Calculated properties

At the HSE06@PBE level, the (10-10) surface plane of wurtzite cadmium(II) telluride (film thickness 15.9 Å) shows an ionization potential of 5.65 eV. As measured, CdTe (F-43m) has an ionisation energy of 5.7 eV.
According to r²SCAN, a neutral Al vacancy defect (site 2 of 2) in monoclinic Al3 As6 Ga1 In2 [C2/m] (supercell size: 36 atoms, reference: pure elements) has a defect formation enthalpy ΔHf of 0.93 eV.
At the GW (G0W0@PBE) level, monoclinic ordered Ta0.25Nb0.75N [C2] shows a calculated E_gap of 0.61 eV.
According to GGA-PBEsol, the (010) surface plane of orthorhombic Hg2 S1 Te2 Zn1 [Imm2] (film thickness 6.6 Å) has an ionization potential of 4.86 eV.
According to PBE+D3(BJ), neutral interstitial H in monoclinic Ba3 P4 [Cc] (28-atom supercell, P-rich conditions) (remark: doubtful: it includes the strain energy of another functional's geometry) has a defect formation enthalpy ΔHf of 0.51 eV.
At the GGA-PBEsol level, an Al dopant on a Ge site in cubic dimagnesium germanide (sublattice concentration 1/8) (remark: doubtful) shows a total spin moment per cell of 0.407 Bohr magnetons and a maximum spin magnetic moment on a single atom of 0.057 Bohr magnetons.
According to PBE+D3(BJ), the (001) surface of α-cristobalite SiO2 [P41212] (10.6 Å film) has an EA of 4.16 eV. Experimentally, SiO2 (phase not stated) has an electron affinity of 0.9 eV.
According to r²SCAN, Pt2GeSi [Pmc21] has an enthalpy of formation of -0.57 eV per atom.
According to HSE, a neutral single vacancy (site 1 of 2) in 4H-germanium (32-atom host supercell) (remark: doubtful: the moment doesn't fit the electron count, so bands are partly filled on this k-mesh) has a calculated HOMO-LUMO gap of 0.000 eV, a total spin moment per cell of 1 Bohr magnetons and a maximum spin magnetic moment on a single atom of 0.151 Bohr magnetons.
According to GGA-PBE, a neutral Ru vacancy defect in B2 TiRu (32-atom supercell, Ti-rich conditions) has a defect formation enthalpy ΔHf of 1.23 eV.
At the MS2 level, Sb substituting for Si in Ni3Si [P4/mmm] (under +2% of biaxial strain in the (001) plane, 25% Sb) (remark: doubtful: the average over energy may be far from the value at the Fermi level itself, and can even change the other way) shows a density of states N(E) averaged over approximately EF ± 0.4 eV of 0.589 states/eV per atom.
According to r²SCAN, monoclinic Al2 B1 Ga3 In2 P8 [Pm] has a volume per atom of 20.4 Å^3/atom.
At the SevenNet-0 (machine-learned potential) level, the (010) surface plane of M'-yttrium orthotantalate [P2/c] (film thickness 16.6 Å) shows a specific surface energy of 0.63 J/m2.
According to GGA-PBE, tetragonal Cr1 Mo5 Si2 [P-4m2] has a calculated E_gap of 0.00 eV.
According to GGA-PBE, the (10-10) surface of Al6As5P [P31m] (6.0 Å film) has an ionization potential of 5.49 eV.
At the r²SCAN level, a neutral Pd vacancy defect (next to 6 Pd and 6 Pt) in trigonal Pd2 Pt1 [P-3m1] (24-atom host supercell) shows an average nearest-neighbor outward relaxation at the defect site of -0.031 Å and a largest atomic shift in the host crystal of 0.067 Å.
According to SevenNet-l3i5 (machine-learned potential), monoclinic ordered CsK0.5Rb0.5S3 [Cm] has a compression modulus of 11 GPa.
At the r²SCAN level, a neutral S vacancy defect in rhombohedral Pb1 S1 Sn1 Te1 [R3m] (supercell size: 28 atoms, reference: pure elements) shows a defect formation enthalpy ΔHf of 2.31 eV.
At the vdW-DF level, triclinic Ge1 Si2 [P1] shows a calculated max. energy gap near EF of 0.747 eV and a calculated HOMO-LUMO gap of 0.747 eV.
At the r²SCAN level, a neutral Sb vacancy defect in tetragonal Cs1 Mn1 Sb1 [P4/nmm] (24-atom host supercell) (remark: doubtful) shows a total spin moment per cell of 0.333 Bohr magnetons and a maximum spin magnetic moment on a single atom of 4.245 Bohr magnetons.
According to GGA-PBE, a neutral Au vacancy defect in tetragonal Al5 Au1 W2 [P4/mmm] (supercell size: 32 atoms, reference: pure elements) has a defect formation enthalpy ΔHf of 0.92 eV.
According to GGA-PBEsol, neutral interstitial O in hexagonal molybdenum mononitride [P6_3/mmc] (biaxially strained by -0.8% in the (0001) plane, cell of 32 atoms) has a density of states N(E) averaged over approximately EF ± 0.4 eV of 0.396 states/eV per atom.
At the r²SCAN level, the (010) surface plane of monoclinic caustic soda (film thickness 6.7 Å) shows an EA of 1.09 eV.
According to SevenNet-l3i5 (machine-learned potential), tetragonal ordered Cd0.2Hg0.8Te [I-4m2] has a C44 of 17.77 GPa, a Voigt-Reuss-Hill Poisson ratio ν_VRH of 0.340, a polycrystalline longitudinal sound velocity of 2.664 km s⁻¹, a polycrystalline shear wave velocity of 1.310 km s⁻¹ and a Debye temperature derived from elastic moduli of 131.7 K.